compound & case & functional & remark & q(EF = E_VBM), Si0.75Ge0.25 [e] & stable charge state at the CBM of Si0.75Ge0.25 [e] \\
\hline
near-interface Ge vacancy in SiO2/Si0.75Ge0.25(110) (Si0.75Ge0.25 pseudomorphic to Si) & 6.5 Å into Si0.75Ge0.25 from interface 2, local environment 1 Ge + 3 Si & TASK & one site in one model; shallow levels aren't counted; includes a wider rearrangement of the stack & 0.00 & -2 \\